Calculated properties

Al(C2H5)2(acac) adsorbed on Al-terminated NiAl(100), acac: acetylacetonate | rev-vdW-DF2 (remark: this method missed its lab check) | adsorption energy (negative if bound): -3.22 eV | formation energy (against Al(s), CH4(g), H2O(g) and H2(g)): 3.01 eV
HCHO on Rh(111) in the presence of preadsorbed acac (1.9 ligands/nm²), 1.57 nm² cell, acac: acetylacetonate | optB88-vdW//rev-vdW-DF2 (remark: the same calculation in rev-vdW-DF2 missed its lab check on clean surfaces) | adsorption energy (negative if bound): -1.15 eV
NO/Mo(110) with 1.7 preadsorbed C6H5C2H5 per nm², 1.75 nm² cell, PhEt: ethylbenzene | rev-vdW-DF2 (remark: this method missed its lab check on clean surfaces; the search may have missed a lower arrangement of the layer) | adsorption energy (negative if bound): -3.93 eV
Al(N(CH3)2)3 adsorbed on Al-terminated RuAl(100) precovered with 16.1 O per nm², 1.61 nm² cell | RPBE//rev-vdW-DF2 (remark: the same calculation in rev-vdW-DF2 missed its lab check on clean surfaces; the surface itself rearranges; the layer rearranges into a lower form than its reference; may include a further rebuilding of the surface) | adsorption energy (negative if bound): -1.31 eV | change in adsorption energy from the clean surface (positive if weaker): -0.16 eV